Computed values

With HSE06@PBE, we obtain for NaYZr₂O₆ (Amm2, #38) (started as Cm) a computed Eg^dir of 5.390 eV.

Calculations on ordered Ge₀.₅Si₀.₅O₂ (Cmmm, #65) with revPBE yield a computed Eg^dir of 3.204 eV.

With GGA-PBEsol, we obtain for KLaTi₂O₆ (P4/mmm, #123) (+2.4% shear strain between [100] and [001]) a computed Eg^dir of 1.989 eV.

With HSEsol, we obtain for K₂CdSiSe₄ (I4̄, #82) a computed Eg^dir of 2.829 eV.